First-principles data

beta-gallium sesquioxide, F-on-O substitution, O site (CN = 3, two octahedral Ga neighbors), defect charge +1, defect density 1e20 cm^-3, carrier scattering of phonons excluded, mean over crystal directions
functional: r2SCAN + T-matrix and Boltzmann transport
remark: this method missed its lab check on dopants that give free carriers; the defect's scattering is probably a little low
LTC at 300 K with the defect modelled solely by changes in interatomic force constants: 17.7 W m⁻¹ K⁻¹

single H2O inserted as an intact molecule or an OH pair into an a-InGaZnO4 model cooled at 3 K/ps, at a site beside a void where it rests at charge 0 as a whole molecule, with O bonded to Zn at 2.08 Å
functional: HSE06 hybrid DFT
remark: a learned potential made the glass; not checked against measurements, and a related check on crystals missed; one site in one model
energy change on splitting the molecule into two hydroxyl groups: 0.28 eV

CoCp adsorbed on Al/Co-terminated CoAl(110)
functional: rev-vdW-DF2
net charge of the adsorbed species by Bader analysis: -0.41 e
adsorbate-induced work function change, one adsorbate per 0.91 nm²: -0.59 eV
highest harmonic vibrational frequency of the adsorbate: 3152 cm-1

isolated neutral N–Hg diatomic system, lowest state found, referenced to the free atoms
functional: scalar-relativistic CCSD(T)
remark: not checked against measurements
E_int at R = 1.8 Å: 1.888 eV
E_int at R = 2 Å: 0.866 eV
E_int at R = 2.2 Å: 0.467 eV
E_int at R = 2.4 Å: 0.272 eV

L21 Ni2TiGa, r2SCAN-optimized geometry
functional: r2SCAN meta-GGA
remark: the lattice has imaginary phonons at 295 K in one or more functionals
ballistic-limit conductance per cross-sectional area, current crossing the (001) plane: 0.705 ×10¹⁵ S/m²
ballistic-limit conductance per cross-sectional area, current crossing the (110) plane: 0.775 ×10¹⁵ S/m²
ballistic-limit conductance per cross-sectional area, current crossing the (111) plane: 0.822 ×10¹⁵ S/m²

AlN (amorphous), one Kr atom, in one cell's bottleneck window, ringed by 6 aluminum and 6 nitrogen atoms, centered 1.61 Å from the nearest atom of the unperturbed matrix, closest approach 2.47 Å between krypton and aluminum
functional: r2SCAN on r2SCAN+rVV10 geometries
remark: not checked against measurements; a learned potential made the glass; bonds of the glass change; a lower path may be missing
Ea for permeation (highest transition state on the easiest route through the glass vs. the free gas): 9.50 eV
ETS − E_min for diffusion (TS: highest point of the easiest path through the glass, min: lowest-energy site): 5.89 eV

bare (-111) surface of monoclinic ZrO2, C atom (bonded to 3 H and O) of intact adsorbed MeOH, at a coverage of 0.75/nm²
functional: r2SCAN on r2SCAN+rVV10 geometries
ground-state Bader charge of C: 0.46 e
Bader charge on C in the core-hole state, including the charge of the hole: -0.60 e
Bader electrons gained by the adsorbate upon core-hole creation (overestimates the charge transfer): 0.15

gas-phase dissociation MoO2Cl(OtBu) → MoO2Cl + OtBu
functional: B2GP-PLYP-D3(BJ)//ωB97X-D3(BJ)
remark: not checked against measurements
bond strength (BDE, 0 K): 4.62 eV